Computed values

LDA run on MgLuNO (space group P4/mmm) (remark: without LO-TO splitting) finished: maximum zone-center phonon frequency (no LO-TO splitting) = 537 cm^-1
HSE06 run on PdAl2 (space group Fm-3m) (remark: without LO-TO splitting) finished: maximum zone-center phonon frequency (no LO-TO splitting) = 277 cm^-1
PBEsol run on Mg₃Rh₂Ir (space group Cmmm) (remark: without LO-TO splitting) finished: maximum zone-center phonon frequency (no LO-TO splitting) = 331 cm^-1
r2SCAN run on MgZnHg2SeTe3 (space group Pmm2) (remark: without LO-TO splitting) finished: maximum zone-center phonon frequency (no LO-TO splitting) = 254 cm^-1
PBEsol run on ZnTa₃B₈ (space group P6/mmm) (remark: without LO-TO splitting) finished: maximum zone-center phonon frequency (no LO-TO splitting) = 841 cm^-1
LDA run on Ba₃BeN₂Se (space group P4/mmm) (remark: without LO-TO splitting) finished: maximum zone-center phonon frequency (no LO-TO splitting) = 1136 cm^-1
HSE06 run on Ni3In (space group Pm-3m), +2% uniaxial strain along [110] (remark: without LO-TO splitting) finished: maximum zone-center phonon frequency (no LO-TO splitting) = 252 cm^-1
PBEsol run on ScIn₂AlN₄ (space group R3m) (remark: without LO-TO splitting) finished: maximum zone-center phonon frequency (no LO-TO splitting) = 649 cm^-1
r2SCAN run on Ba2Ag2SeTeCl2 (space group P4mm) (remark: without LO-TO splitting) finished: maximum zone-center phonon frequency (no LO-TO splitting) = 218 cm^-1
HSE06 run on Cu₂InAuSn₂ (space group P4̄m2) (remark: without LO-TO splitting) finished: maximum zone-center phonon frequency (no LO-TO splitting) = 179 cm^-1
r2SCAN run on InGaBAlP₄ (space group Pm) (remark: without LO-TO splitting) finished: maximum zone-center phonon frequency (no LO-TO splitting) = 623 cm^-1
PBEsol run on TiNbV₄ (space group F4̄3m) (remark: without LO-TO splitting) finished: maximum zone-center phonon frequency (no LO-TO splitting) = 352 cm^-1